RPBE ΔSCF on r2SCAN+rVV10 geometries run on bare Ru(0001) surface, Cl atom (in Cl3Hf; bonded to Hf) of the adsorbed product of the step HfCl4 → HfCl3* + Cl*, coverage 0.99 per nm² (remark: not checked against measurements; the product may have lower forms) finished: chemical shift of the chlorine 2p3/2 binding energy relative to chlorine bonded to hafnium in HfCl4 vapour, corrected by adding the work function of the adsorbate-free surface = -2.41 eV
HSE06 ΔSCF on r2SCAN+rVV10 geometries run on dried amorphous SiO2, with strained, exposed Si and 1.4 free OH per nm², Cl atom (bonded to Si of the surface) of reacted Si(nPr)Cl3 (split into C3H7Cl2Si (on O) and Cl (on Si)), coverage 0.69 per nm² (remark: not checked against measurements; one small patch, and a learned potential made the glass; the surface is metastable, as it has a lower form; other products may be lower) finished: core-level Cl 2p3/2 binding-energy shift (relative to Cl bonded to Si in gaseous Si(nPr)Cl3) = -0.07 eV